| compound | space group | system | method | strain energy [meV atom⁻¹] | ⟨σ∥⟩ (tension positive) [GPa] |
|---|---|---|---|---|---|
| MgHg3Se3Te | P3m1 | -3% biaxial strain in the (11-20) plane | MS0 | 11.10 | -1.904 |